{"compound": "CuHf₂Sb₃ (110)", "space_group": "P4̄m2", "system": "alternative termination", "method": "r2SCAN+rVV10", "surface energy per unit area [J/m^2]": 1.25}
{"compound": "CaY2Cu3Si3", "space_group": "P-6m2", "system": "(0001) surface, another cut", "method": "r2SCAN meta-GGA", "surface energy per unit area [J/m^2]": 1.28}
{"compound": "PtBaRa (111)", "space_group": "F4̄3m", "method": "r2SCAN+rVV10", "surface energy per unit area [J/m^2]": 0.44}
{"compound": "IrAc (211)", "space_group": "Pm3̄m", "method": "DFT (PBE)", "surface energy per unit area [J/m^2]": 0.76}
{"compound": "L10 ZnPt (102)", "space_group": "P4/mmm", "method": "DFT (PBE)", "surface energy per unit area [J/m^2]": 1.45}
{"compound": "CdGaI3", "space_group": "R-3", "system": "(10-11) surface", "method": "r2SCAN+rVV10", "surface energy per unit area [J/m^2]": 0.22}
{"compound": "ScCaGe₂ (210)", "space_group": "P2₁/m", "method": "r2SCAN meta-GGA", "surface energy per unit area [J/m^2]": 0.80}
{"compound": "Au₂Nb₃ (110)", "space_group": "I4/mmm", "method": "r2SCAN+rVV10", "surface energy per unit area [J/m^2]": 2.11}